Crystal; System; Functional; Remark; Lowest of the three local vibrational mode (LVM) frequencies of N in the frozen host [cm^-1]; ν_2 of N (fixed host, ν_1 ≤ ν_2 ≤ ν_3) [cm^-1]; Highest of the three normal-mode frequencies of nitrogen in a rigid host [cm^-1]
single N atom inserted into amorphous W64B20N16; single cell, most stable site, neighbours W 2.07, 2.08, 2.13, 2.25, 2.32 Å; r2SCAN meta-GGA; "a most stable site has a host atom moved to another place, and a lower one may have been missed; a learned potential made the glass"; 386; 501; 542